With LDA, we obtain for CaMgTl2Br6 (space group R-3) a m_e* of 0.51 m0. Calculations on Mg2Zn3S4Se (space group R3m) with PBEsol yield a m_e* of 0.17 m0. Calculations on GaAl2BAs4 (space group R3m) with HSE06 yield a m_e* of 0.13 m0. With PBEsol, we obtain for Na2InAlSe4 (space group I-4) a m_e* of 0.22 m0. Calculations on Mg4BiPN6 (space group Cm) with LAK yield a m_e* of 0.41 m0. Calculations on CaLi4P2 (space group R-3m) with HSE06 yield a m_e* of 0.41 m0. Calculations on NbSbP2O10 (space group P4mm) with PBEsol yield a m_e* of 0.35 m0. Calculations on BiTlSe3 (space group R3m) with TASK yield a m_e* of 0.27 m0. With r2SCAN, we obtain for K4LiI5 (space group R-3m) a m_e* of 0.33 m0. With r2SCAN, we obtain for Zn4Al3GaAs4O4 (space group P1) a m_e* of 0.15 m0. Calculations on Mg4SSe2Te (space group P-4m2) with r2SCAN yield a m_e* of 0.23 m0. Calculations on MgLaAgP2 (space group P3m1) with LDA yield a m_e* of 0.47 m0.